r²SCAN run on InGaZnO4 (amorphous, low density, 5.24 g/cm³), Ga atom (bonded to 4 O at 1.81 to 1.94 Å), defect-free, melt-quenched sample 7 (remark: such values missed their lab check; a learned potential made the glass; the sign means little, as η is near 1) finished: ⁷¹Ga quadrupolar coupling constant C_Q = 23.0 MHz, quadrupolar asymmetry = 0.90